Calculated properties

Within r2SCAN on HSE06 geometries, interstitial Nb in diamond cubic Si [Fd-3m] (charge +2, spin 3/2, about Td symmetry, nucleus: Nb with 10 Si at 2.49 to 2.79 Å, part of the defect and with the most spin) (remark: transition-metal guests' couplings missed their lab check; sensitive to the k-mesh; much of the isotropic part may be the PAW potential's error; the PAW potential put a test molecule's isotropic part far off; the orbital term is left out, and may be large; in a test radical the isotropic part was over 25% off the all-electron value) is found to have an isotropic ⁹³Nb hyperfine coupling a of -61.3 MHz.